We ran HSE06 on 1T-HfSe2 (monolayer, free-standing), defect: O adatom (remark: the same atoms are lower as another defect; such sites, shapes and spins missed their lab check) and found that its z(O) − z(outer atomic plane), charge state q = -2 is 1.30 Å and its net atomic charge of O from Bader analysis, charge state -2 is -1.06 e. When 1T-ZrS2 (monolayer, free-standing), defect: O adatom is calculated with HSE06 (remark: the same atoms are lower as another defect; such sites, shapes and spins missed their lab check), the z(O) − z(outer atomic plane), charge state q = +1 is 0.38 Å, the net atomic charge of O from Bader analysis, charge state +1 is -1.22 e, the net spin magnetic moment (q = 0) is 0.0 Bohr magnetons, the minimum O–S distance for defect charge 0 is 1.64 Å, the z(O) − z(outer atomic plane), charge state q = 0 is 0.66 Å and the net atomic charge of O from Bader analysis, charge state 0 is -1.15 e.